First-principles data

Calculations on the reaction BH3(g) → BH2* + H* (dissociative adsorption; BH2 goes to the Ge atom and H to the Si atom) at two bonded surface atoms (bare Si and bare Ge) on otherwise H-covered Si(110) (1.25 nm² cell) with r²SCAN+rVV10 yield a ΔE_ZPE of the intrinsic activation barrier (adsorbed state → TS) of -0.05 eV, a zero-point vibrational energy (ZPVE) correction to the TS energy, relative to the separated reactants of 0.07 eV, a zero-point correction to E_ads before reaction of 0.12 eV and a difference in zero-point energy between the product and the separated reactants (product minus reactants) of 0.07 eV.
With r²SCAN+rVV10, we obtain for the etch step (*Si)SiH3 + *Si-H → *Si-*Si + SiH4(g), where the two that stay were already bonded before the step (SiH4 leaving, with a neighbour's H; once the site has reacted with 2 H2) on Si(100)-(2×1), with one H on each dimer atom (1.18 nm² cell) a ZPE correction to the activation energy of -0.05 eV and a zero-point energy correction to the reaction energy, products separated of -0.07 eV.
Calculations on the etch step (*O)3Si(OH) + HF(g) + HF(g) → (*O)3SiF + HF(g) + H2O(g) (HF replacing OH, with a second HF as the proton's relay) on α-quartz SiO2(10-10) with 7.6 vicinal silanols per nm² (cell area 1.31 nm²) with r²SCAN+rVV10 yield a vibrational zero-point correction to ΔE‡ with respect to the pre-reaction adsorption complex of 0.04 eV, a zero-point vibrational energy (ZPVE) contribution to the transition state energy relative to isolated reactants of 0.20 eV, a ΔZPE for co-adsorption of both molecules prior to reaction of 0.16 eV and a ΔZPE of reaction (isolated reactants to isolated products) of 0.00 eV.